Simulation summary

r²SCAN+SOC predicts that substitutional sulfur on the arsenic site (SAs) (next to 1 Al and 3 Ga) in trigonal Ga2AlN2As in P3m1, trigonal (S doping level: 12.5%) has a N(E) within ~0.4 eV of EF of 0.101 states/eV per atom.